[harmonic transition-state theory on optB88-vdW//rev-vdW-DF2] reaction Mo(N(CH3)2)2N* → Mo(N(CH3)2)2* + N* on Mo/N-terminated β-Mo2N(001) (remark: the same calculation in rev-vdW-DF2 missed its lab check on barriers): log10 of the forward rate constant in s⁻¹ at 200 °C = -1.7, log10 of the forward rate constant in s⁻¹ at 300 °C = 0.9, log10 of the forward rate constant in s⁻¹ at 400 °C = 2.8, log10(k_rev/s⁻¹) at 300 °C, per site at unit coverages = 2.1
[r²SCAN] SiC (space group F-43m), under a constant hydrostatic tension of 2 GPa, in tension along [100], other stresses relaxed, stress and strain counted from the hydrostatic state: lowest phonon frequency at 30% tensile strain (small-supercell wavevectors, translational modes excluded, negative if imaginary) = 5.13 THz
[binary-encounter-Bethe (BEB) theory on Hartree-Fock orbitals with an ωB97M-V threshold] gaseous Ge(vinyl), name: vinylgermanium (remark: this method missed its lab check): peak total electron-impact ionisation cross-section = 9.18 Å²
[r²SCAN] α-Al2O3 (space group R-3c), Ga-for-Al substitution next to interstitial H (Ga_Al–H_i), in its lowest form at each charge (remark: not checked against measurements): lowest diagonal component of the elastic dipole tensor in its principal axes, for charge state -1 and a Fermi level at the valence band edge (positive if it swells the crystal) = -2.6 eV, elastic dipole tensor, middle principal component, q = -1, E_F at VBM, positive if the defect expands the lattice = 21.0 eV, largest elastic dipole eigenvalue at charge -1, Fermi energy at the valence-band maximum (positive if the lattice expands) = 21.0 eV
[harmonic transition-state theory on optB88-vdW//rev-vdW-DF2] reaction ZrCpCl3* → ZrCl3* + (Cp)* on Si-terminated ZrSi2(021) (axes c < a < b) (remark: the same calculation in rev-vdW-DF2 missed its lab check on barriers): log10 of the forward rate constant in s⁻¹ at 200 °C = -2.1, log10 of the forward rate constant in s⁻¹ at 300 °C = 0.6, log10 of the forward rate constant in s⁻¹ at 400 °C = 2.6, log10(k_rev/s⁻¹) at 300 °C, per site at unit coverages = 1.1, log10 of the probability of reaction per surface impingement from the gas at 300 °C = -4.2
[HSE06 ΔSCF on r2SCAN+rVV10 geometries] pristine GaN (10-10) facet, Cl atom (bonded to Ga of the surface) of reacted AlCl3 (split into AlCl2 (on Ga and N) and Cl (on Ga)), coverage 1.01 per nm² (remark: not checked against measurements; other products may be lower): Cl 2p3/2 BE shift (reference: Cl attached to Al in AlCl3 vapor) = -3.45 eV
[G0W0@ωB97X-D3(BJ)//ωB97X-D3(BJ)] gaseous tBuCHO, name: 2,2-dimethylpropanal (remark: not checked against measurements): ionization energy of occupied level 12, counted from the highest, degenerate levels grouped = 21.1 eV, ionization energy of occupied level 13, counted from the highest, degenerate levels grouped = 22.8 eV, ionization energy of occupied level 14, counted from the highest, degenerate levels grouped = 26.2 eV, ionization energy of occupied level 15, counted from the highest, degenerate levels grouped = 32.3 eV
[optB88-vdW//rev-vdW-DF2] N2H4/Ru(10-15) precovered with dmbd at a density of 1.2 nm⁻², 1.69 nm² cell, dmbd: 2,3-dimethylbutadiene (remark: the same calculation in rev-vdW-DF2 missed its lab check on clean surfaces; the clean surface's cell may differ in width): change in E_ads with respect to the pristine surface (positive = less strongly bound) = 0.16 eV
[rev-vdW-DF2] bare Ag(111) surface, ordered monolayer of the phosphonic acid C18H39O3P (R-PO(OH)2 → RPO3* + H2, R = octadecyl), 4.63 molecules per nm², 1 per cell (remark: this kind of calculation missed its lab check; such changes were mostly too negative): WF shift vs. uncoated substrate = 0.43 eV
[CCSD(T)//ωB97X-D3(BJ)] gas-phase dissociative ionization e⁻ + InMe2(OAc) → InMe(OAc) + CH3⁺ + 2 e⁻ (remark: not checked against measurements): thermodynamic threshold energy at 0 K = 12.61 eV
[r2SCAN+rVV10] otherwise bare GaP(110) surface, reaction Cl* + H* → HCl(g) (recombinative desorption) at two top atoms that face each other across a trough (Ga-Cl and P-H), 1.25 nm² cell: change in outward dipole moment per cell from the pre-reaction to the post-reaction surface (any gaseous product removed) = 0.19 e Å
[LAK on r2SCAN geometries] In-site-doped In2O3 (Ia-3) with [Si]/([Si] + [In]) = 1.56% (4.8×10²⁰ cm⁻³), periodic array of neutral dopants, site beside 6 O, at the undoped r2SCAN lattice, site symmetry -3, no spin-orbit coupling (remark: the same calculation in HSE06 missed its lab check; another form is close in energy, and other methods may prefer it): calculated band gap change of the undoped host at the same electron concentration in a jellium background = -0.002 eV, absorption-edge upshift ΔE (undoped host + jellium, same electron concentration n) = 0.820 eV, m*_opt (undoped host + jellium, same electron concentration) = 0.334 mₑ, unscreened free-carrier plasma energy of the undoped crystal with as many electrons and a uniform neutralising background = 1.40 eV
[ωB97M-V/SMD//B3LYP-D4] aqueous-phase rupture of the Si-H bond of the Si model Si(SiH3)2(OH)-H by OH⁻ accompanied by N(CH3)4⁺, 3 further explicit waters, etchant at 1 mol/L, its parts already together, associative path (remark: this method missed its lab check; no saddle was found, so a constrained structure stands in for it): Gibbs free energy change ΔG on going from the separated reactants to the second TS (Si–H scission) at 25 °C = 38.4 kJ mol⁻¹
[HSE06 on r2SCAN+rVV10 geometries] polar Pca2₁ phase of Hf0.5Zr0.5O2 with 6.25 cat.% Mg and compensating vacancies on 3.12% of O sites, (111) film at -2% biaxial strain, one quasi-random Hf15Zr15Mg2O62 cell, uniform polarization reversal with oxygen crossing the cation planes, through Pbcm (remark: not checked against measurements): polarization switching barrier = 165.7 meV per formula unit
[r2SCAN+rVV10] amorphous-phase GeSe2, one HCl molecule, at one cell's bottleneck, centred 1.99 Å from the nearest atom of the undisturbed glass, closest contact H to Se 2.02 Å (remark: not checked against measurements; a learned potential made the glass; a lower path may be missing): permeation energy barrier ΔE_perm (top of the easiest pathway through the glass, with the free gas as zero) = 0.51 eV, E_a for diffusion (highest transition state on the easiest route through the glass vs. the most stable site) = 0.88 eV, zero-point vibrational energy correction to the permeation barrier height = 0.03 eV
[RPBE//rev-vdW-DF2] SiH3SiHSiH3 adsorbed on Si-terminated tetragonal WSi2(112) precovered with 4.8 CH3 per nm², 1.24 nm² cell (remark: the same calculation in rev-vdW-DF2 missed its lab check on clean surfaces; the layer rearranges into a higher form than its reference, and a lower one may exist): formation energy ΔE_f with respect to gaseous SiH4 and H2 = 1.60 eV, change in E_ads with respect to the pristine surface (positive = less strongly bound) = 1.92 eV
[PBE0-D3(BJ)/SMD//B3LYP-D4] HF2⁻-induced splitting of Ge(SiH3)(OH)F-SiH3 (SiGe model cluster) at its Ge–Si bond under aqueous conditions, 3 further explicit waters, etchant at 1 mol/L, associative path (remark: this method missed its lab check; ωB97M-V's barriers for Ge and SiGe are far above those from measured etch rates): largest free energy barrier at 25 °C measured from the reactants or any preceding minimum = 142.2 kJ mol⁻¹, log10 k (Eyring, per bond, k in s⁻¹, 25 °C, 1 M etchant) = -12.1
[rev-vdW-DF2] bond-breaking step H2O* → OH* + hydrogen adatom on molybdenum (110) with a preadsorbed CO density of 12.5 nm⁻², 1.12 nm² cell (remark: this method missed its lab check on clean surfaces' barriers; any barrier to entering the layer is left out): apparent activation barrier, referenced to the gas-phase reactant = 0.17 eV
[r2SCAN+rVV10] LaCl3(10-10) slab, top La atom (originally bonded to 8 Cl) carrying 2 THF, 1.96 nm² cell (remark: a state may be metastable): Bader charge q of the lanthanum atom = 2.22 e, total Bader charge on the ligands = 0.08 e, outward displacement of the La atom = 0.70 Å, shortest La-surface bond distance, d_min = 2.92 Å, remaining back-bond count of the La atom to the surface = 7
[binary-encounter-Bethe (BEB) theory on G0W0 levels//ωB97X-D3(BJ)] gaseous RuH(PF3)2, name: hydridobis(trifluorophosphine)ruthenium (remark: not checked against measurements): peak total electron-impact ionisation cross-section = 18.9 Å², electron energy at the ionization cross section maximum = 96 eV
[DFT-LDA] polar Pca2₁ phase of Hf0.5Zr0.5O2 with 6.25 cat.% Sn, (111) film at -2% biaxial strain, one quasi-random Hf15Zr15Sn2O64 cell, single domain, axis 1 the long one and 3 along the polarization as counted from fluorite (remark: not checked against measurements): stiffness matrix element C44 = 94 GPa, stiffness matrix element C55 = 104 GPa, stiffness matrix element C66 = 144 GPa
[HISS] As_Ga near the HfO2/GaAs(110) interface, 7.1 Å into the GaAs from interface 2, the lower (110) face of GaAs against HfO2, at a site bonded to 4 As, Fermi level at the VBM of GaAs, against grey As and α-Ga (remark: one site in one model; a hybrid's energy for a metal is a doubtful reference; not checked against measurements): E_form(q = +2) = 1.32 eV, E_form(q = +1) = 1.89 eV, E_form(q = 0) = 2.87 eV, E_form(q = -1) = 4.66 eV, E_form(q = -2) = 6.24 eV
[RPBE//rev-vdW-DF2] reaction H2* → 2 H* on Ni-terminated δ-Ni2Si(100) (axes b < a < c) precovered with 5.7 Cl per nm², 1.05 nm² cell (remark: not checked against measurements): ΔE_r (each adsorbed species calculated separately) = -0.02 eV
[r2SCAN ΔSCF on HSE06 geometries] amorphous Al2O3 on amorphous SiO2, Si atom (bonded to 3 O at 1.61 to 1.72 Å; 1.4 Å from the defect's centre; 6.5 Å into the amorphous SiO2 from the other interface) at an O vacancy (charge 0; 5.9 Å into the amorphous SiO2 from the interface) in a stack (remark: atoms' shifts narrowly missed their lab check; one small model of the interface; the frozen core made Si's shifts 12% too large in test molecules): Si 2p core-level shift with respect to the mean binding energy in the interior of a-SiO2 without the defect = -0.55 eV